Calculated properties

According to rev-vdW-DF2, TiSnSe4 in C2/m, #12 has a formation energy of -0.7 eV per atom.
According to GGA-PBEsol, Y2Sc5N7 in R-3m, #166 has a formation energy of -2.0 eV per atom.
At the PET-OMat-S (machine-learned potential) level, Pb3SeTe2 in P-3m1, #164 shows a formation energy of -0.5 eV per atom.
At the GGA-PBEsol level, InGa2PAs2 in I-4m2, #119 shows a formation energy of -0.3 eV per atom.
According to PET-MAD-S 1.6 (machine-learned potential), InGaNAs in R3m has a formation energy of -0.2 eV per atom.
According to r²SCAN, an isolated sheet of boron arsenide in P6_3/mmc, #194 (1L) (remark: doubtful: it includes the strain energy of another functional's geometry) has a formation energy of 0.3 eV per atom.
At the DFT-LDA level, a sheet of HfZrTaSe6 in P312 (1 layer) (remark: doubtful: it includes the strain energy of another functional's geometry) shows a formation energy of -1.1 eV per atom.
According to SevenNet-l3i5 (machine-learned potential), MgZn2Al2Si3N8 in Pm, #6 has a formation energy of -0.9 eV per atom.
At the vdW-DF level, ordered Ba3Si0.5Ge0.5O5 in I-42m, #121 (remark: doubtful: it includes the strain energy of another functional's geometry) shows a formation energy of -2.9 eV per atom.
According to r²SCAN, ordered Ta0.5Nb0.5P in Imm2, #44 (remark: doubtful: it includes the strain energy of another functional's geometry) has a formation energy of -1.1 eV per atom.
At the PET-OMat-S (machine-learned potential) level, ordered Ga0.5Al0.5P in R3m, #160 shows a formation energy of -0.5 eV per atom.
At the GGA-PBEsol level, Sb4Se3SI4 in Pm, #6 shows a formation energy of -0.4 eV per atom.
According to GGA-PBEsol, TiGeSi2N4O2 in P1, #1 has a formation energy of -1.5 eV per atom.
According to PET-OMat-S (machine-learned potential), ordered CoAuIn1.5Al1.5 in Pm, #6 has a formation energy of -0.2 eV per atom.
At the GGA-PBEsol level, Li5In4 in P-3m1, #164 shows a formation energy of -0.3 eV per atom.
At the r²SCAN level, ordered Ga0.75Al0.25N in Cm, #8 (remark: doubtful: it includes the strain energy of another functional's geometry) shows a formation energy of -0.9 eV per atom.
According to GGA-PBEsol, Si5C in I-4m2 has a formation energy of 0.2 eV per atom.
According to GGA-PBEsol, MoPt2-type VNi2 has a formation energy of -0.3 eV per atom.
At the revPBE level, ordered Hf0.5Zr0.5Cl4 in P2, #3 (remark: doubtful: it includes the strain energy of another functional's geometry) shows a formation energy of -1.8 eV per atom.
At the GGA-PBE level, PtRu2GaAl2 in Cmmm, #65 shows a formation energy of -0.7 eV per atom.
According to GGA-PBEsol, ordered Sn1.5Ge0.5SiN4 in Pm, #6 has a formation energy of -0.3 eV per atom.
According to PET-MAD-S 1.6 (machine-learned potential), Ti3W2Si3 in P6_3/mcm, #193 has a formation energy of -0.6 eV per atom.
According to GGA-PBEsol, TaMn2Al in Fm-3m, #225 has a formation energy of -0.3 eV per atom.
At the rSCAN level, KLaHfTiO6 in F-43m shows a formation energy of -3.4 eV per atom.